First-principles data

Compound	Symmetry	Theory	Energy above hull [meV/atom]	Cohesive energy [eV/atom]	Density [g/cm³]	Formation energy with spin-orbit coupling [eV/atom]
ZnTeF<sub>6</sub>	R-3, rhombohedral	r2SCAN	103	3.39	4.44	-2.252